DFT results

An oxygen divacancy in corundum (Al2O3) (charge 0, atom: Al with 4 O at 1.87 to 2.06 Å, 1.7 Å from the defect) was studied in r2SCAN ΔSCF (remark: such values missed their lab check, which had only other elements), where its core-level Al 2p binding-energy shift (relative to the perfect crystal) equals -0.92 eV, its initial-state part of the Al 2p shift (relative to the perfect crystal) equals -0.16 eV and its final-state (screening) part of the Al 2p shift (relative to the perfect crystal) equals -0.76 eV. Within r2SCAN ΔSCF, aluminum-site yttrium in wurtzite AlN (space group P63mc) (charge 0, atom: Al with 4 N at 1.89 to 1.95 Å, 4.9 Å from the defect) (remark: such values missed their lab check, which had only other elements) is found to have a core-level Al 2p binding-energy shift (relative to the perfect crystal) of 0.24 eV, an initial-state part of the Al 2p shift (relative to the perfect crystal) of 0.27 eV and a final-state (screening) part of the Al 2p shift (relative to the perfect crystal) of -0.03 eV.